Simulation summary

A Cl substitutional on C paired with interstitial O (Cl$_{C}$–O$_{i}$) in 4H-carborundum (4H structure, charge state +3, at the carbon site coordinated by 4 silicon atoms at 1.88 to 1.90 Å) was studied in r²SCAN, where its Bader charge of one C atom 2.8 Å from the defect center equals -2.70 e, its Bader charge of one Si atom 2.9 Å from the defect center equals 2.76 e, its Bader charge of one Si atom 3.1 Å from the defect center equals 2.73 e, its Bader charge of one C atom 3.1 Å from the defect center equals -2.72 e, its Bader charge of one C atom 3.2 Å from the defect center equals -2.72 e and its Bader charge of one Si atom 3.4 Å from the defect center equals 2.72 e. A C atom (bonded to 3 H and C; C-C 1.52 Å) of intact adsorbed Ru(EtCp)2 on clean (0001) surface of β-Si$_{3}$N$_{4}$ (adsorption density 0.67 nm⁻²) was studied in r2SCAN on r2SCAN+rVV10 geometries (remark: the surface is metastable, as it has a lower form; partly dissociated, with a bond stretched by over 18%), where its ground-state QTAIM charge of C equals 0.03 e, its net Bader charge of the core-ionized carbon atom, core-hole charge included equals -1.08 e and its Bader electrons gained by the adsorbate upon core-hole creation (overestimates the charge transfer) equals 0.26. Within r2SCAN on r2SCAN+rVV10 geometries, a C atom (in a molecule with no bond to the surface; bonded to 2 H, N and C) of intact adsorbed HNEtMe on amorphous SiO2 with 4.1 OH per nm² (coverage 0.69 per nm²) (remark: one small patch, and a learned potential made the glass; the surface is metastable, as it has a lower form; at best metastable, as a reacted form is lower) is found to have a ground-state QTAIM charge of C of 0.36 e, a net Bader charge of the core-ionized carbon atom, core-hole charge included of -0.77 e and a Bader electrons gained by the adsorbate upon core-hole creation (overestimates the charge transfer) of 0.08. A C atom (bonded to H, 2 C and Ru, and to Ni of the surface) of intact adsorbed Ru(EtCp)2 on bare NiSi(010), in the setting Pnma, whose b is the shortest axis (coverage 0.44 per nm²) was studied in r2SCAN on r2SCAN+rVV10 geometries (remark: the thin slab distorts; the surface is metastable, as it has a lower form; partly dissociated, with a bond stretched by over 18%), where its ground-state QTAIM charge of C equals -0.23 e, its net Bader charge of the core-ionized carbon atom, core-hole charge included equals -1.18 e and its Bader electrons gained by the adsorbate upon core-hole creation (overestimates the charge transfer) equals 0.74. Within r2SCAN on r2SCAN+rVV10 geometries, a C atom (bonded to 3 H and C; one of 2 alike) of intact adsorbed AlMe2(OiPr) on monoclinic ZrO$_{2}$($\bar{1}$11) hydroxylated to 4.5 bridged OH groups/nm² (adsorption density 0.75 nm⁻²) (remark: a bond of the surface opens) is found to have a ground-state QTAIM charge of C of 0.05 e, a net Bader charge of the core-ionized carbon atom, core-hole charge included of -1.09 e, a Bader electrons gained by the adsorbate upon core-hole creation (overestimates the charge transfer) of 0.10 and an initial-state C 1s CLS range over like atoms (max − min) of 0.20 eV. Within r2SCAN on r2SCAN+rVV10 geometries, a C atom (in C3H9Si; bonded to 3 H and Si, and to Ta of the surface; one of 2 alike) of reacted SiHMe3 (split into C3H9Si (on Ta) and H (on Ta)) on pristine tantalum (110) substrate (adsorption density 0.81 nm⁻²) (remark: other products may be lower) is found to have a ground-state QTAIM charge of C of -0.74 e, a net Bader charge of the core-ionized carbon atom, core-hole charge included of -1.41 e, a Bader electrons gained by the adsorbate upon core-hole creation (overestimates the charge transfer) of 0.57 and an initial-state C 1s CLS range over like atoms (max − min) of 0.05 eV. Within r2SCAN on r2SCAN+rVV10 geometries, a C atom (bonded to H and 2 C; one of 3 alike) of intact adsorbed HfCp(NMe2)3 on monoclinic HfO$_{2}$(001) hydroxylated to 7.6 bridged OH groups/nm² (adsorption density 0.95 nm⁻²) (remark: partly dissociated, with a bond stretched by over 18%; at best metastable, as a reacted form is lower) is found to have a ground-state QTAIM charge of C of -0.13 e, a net Bader charge of the core-ionized carbon atom, core-hole charge included of -1.24 e, a Bader electrons gained by the adsorbate upon core-hole creation (overestimates the charge transfer) of 0.14 and an initial-state C 1s CLS range over like atoms (max − min) of 0.18 eV. A C atom (bonded to H and 2 C, and to 2 Mo of the surface; one of 3 alike) of intact adsorbed HfCp(NMe2)3 on pristine molybdenum (110) substrate (adsorption density 0.89 nm⁻²) was studied in r2SCAN on r2SCAN+rVV10 geometries (remark: partly dissociated, with a bond stretched by over 18%), where its ground-state QTAIM charge of C equals -0.28 e, its net Bader charge of the core-ionized carbon atom, core-hole charge included equals -1.18 e, its Bader electrons gained by the adsorbate upon core-hole creation (overestimates the charge transfer) equals 0.87 and its initial-state C 1s CLS range over like atoms (max − min) equals 0.10 eV. A C atom (in C4H12N2Sn; bonded to 3 H and N; C-N 1.44 Å; one of 2 alike) of reacted Sn(NMe2)4 (split into C4H12N2Sn (on Al and N), C2H6N (on Al and N) and C2H6N (on Al)) on bare AlN(10-10) (coverage 0.59 per nm²) was studied in r2SCAN on r2SCAN+rVV10 geometries (remark: other products may be lower), where its ground-state QTAIM charge of C equals 0.39 e, its net Bader charge of the core-ionized carbon atom, core-hole charge included equals -0.76 e, its Bader electrons gained by the adsorbate upon core-hole creation (overestimates the charge transfer) equals 0.16 and its initial-state C 1s CLS range over like atoms (max − min) equals 0.29 eV. A C atom (in C2H6AlO; bonded to 3 H and C) of the adsorbed product of the step O-AlEt2* + H2O → O-AlEt(OH)* + C2H6 (earlier: AlEt3 monomer binds at O-H and loses Et as C2H6) on La$_{2}$O$_{3}$(0001) (hexagonal, hydroxylated, 10.0 OH/nm²) (adsorption density 0.83 nm⁻²) was studied in r2SCAN on r2SCAN+rVV10 geometries (remark: one of several forms of this termination; the surface is metastable, as it has a lower form; the product may have lower forms; a little less sure, as it converged slowly), where its net Bader charge of the core-ionized carbon atom, core-hole charge included equals -1.07 e and its Bader electrons gained by the adsorbate upon core-hole creation (overestimates the charge transfer) equals 0.10. Within r2SCAN on r2SCAN+rVV10 geometries, a C atom (bonded to 2 O, and to Ge of the surface) of intact adsorbed CO2 on bare Si0.5Ge0.5(100), with buckled dimers (p(2×2)) (coverage 0.82 per nm²) (remark: one random arrangement of the alloy) is found to have a ground-state QTAIM charge of C of 1.39 e. A C atom (bonded to 3 C and Pt) of intact adsorbed Pt(MeCp)Me3 on pristine cobalt (0001) substrate (adsorption density 1.19 nm⁻²) was studied in r2SCAN on r2SCAN+rVV10 geometries (remark: at best metastable, as a reacted form is lower), where its ground-state QTAIM charge of C equals -0.09 e, its net Bader charge of the core-ionized carbon atom, core-hole charge included equals -1.21 e and its Bader electrons gained by the adsorbate upon core-hole creation (overestimates the charge transfer) equals 0.66. A C atom (in C2H5; bonded to 3 H and C, and to W of the surface; one of 2 alike) of the adsorbed product of the step ZnEt* → Zn* + Et* (earlier: ZnEt2 dissociates at its bond to Et) on pristine tungsten (110) substrate (adsorption density 0.88 nm⁻²) was studied in r2SCAN on r2SCAN+rVV10 geometries (remark: the product may have lower forms), where its ground-state QTAIM charge of C equals -0.02 e, its net Bader charge of the core-ionized carbon atom, core-hole charge included equals -1.11 e, its Bader electrons gained by the adsorbate upon core-hole creation (overestimates the charge transfer) equals 0.61 and its initial-state C 1s CLS range over like atoms (max − min) equals 0.17 eV. A C atom (in C7H11NZr; bonded to H, 2 C and Zr; one of 5 alike) of the adsorbed product of the step O-H* + O-Zr(C5H5)(NMe2)2* → (O)2Zr(C5H5)(NMe2)* + HNMe2 (earlier: ZrCp(NMe2)3 binds at O-H and loses NMe2 as HNMe2) on hydroxylated α-Al$_{2}$O$_{3}$(0001) slab carrying 15.3 bridging OH groups per square nanometer of surface (adsorption density 0.73 nm⁻²) was studied in r2SCAN on r2SCAN+rVV10 geometries (remark: the product may have lower forms), where its ground-state QTAIM charge of C equals -0.25 e, its net Bader charge of the core-ionized carbon atom, core-hole charge included equals -1.28 e, its Bader electrons gained by the adsorbate upon core-hole creation (overestimates the charge transfer) equals 0.19 and its initial-state C 1s CLS range over like atoms (max − min) equals 0.13 eV. Within r2SCAN on r2SCAN+rVV10 geometries, a C atom (in a molecule with no bond to the surface; bonded to O and 2 C) of intact adsorbed acetone on OH- and H-passivated Si(100)-2×1 (one of each per dimer, OH lining one side of the row and H the other) (adsorption density 0.85 nm⁻²) (remark: the surface is metastable, as it has a lower form; at best metastable, as a reacted form is lower) is found to have a ground-state QTAIM charge of C of 0.96 e. Within r2SCAN on r2SCAN+rVV10 geometries, a C atom (in C5H5; bonded to H and 2 C, and to Ti of the surface; one of 5 alike) of reacted HfCp(NMe2)3 (split into C6H18HfN3 (on Si and Ti) and C5H5 (on Ti)) on bare C54-TiSi2(001) (coverage 0.64 per nm²) (remark: the thin slab distorts; the surface is metastable, as it has a lower form; other products may be lower) is found to have a ground-state QTAIM charge of C of -0.18 e, a net Bader charge of the core-ionized carbon atom, core-hole charge included of -1.31 e, a Bader electrons gained by the adsorbate upon core-hole creation (overestimates the charge transfer) of 0.74 and an initial-state C 1s CLS range over like atoms (max − min) of 0.17 eV. Within r2SCAN on r2SCAN+rVV10 geometries, a C atom (bonded to H, O and 2 C) of intact adsorbed AlMe2(OiPr) on pristine copper (111) substrate (adsorption density 0.67 nm⁻²) is found to have a ground-state QTAIM charge of C of 0.56 e, a net Bader charge of the core-ionized carbon atom, core-hole charge included of -0.56 e and a Bader electrons gained by the adsorbate upon core-hole creation (overestimates the charge transfer) of 0.41. Within r2SCAN on r2SCAN+rVV10 geometries, a C atom (bonded to 3 H and B, and to Ru of the surface; one of 3 alike) of intact adsorbed BMe3 on pristine ruthenium (0001) substrate (adsorption density 0.99 nm⁻²) is found to have a ground-state QTAIM charge of C of -0.73 e, a net Bader charge of the core-ionized carbon atom, core-hole charge included of -1.37 e and a Bader electrons gained by the adsorbate upon core-hole creation (overestimates the charge transfer) of 0.58.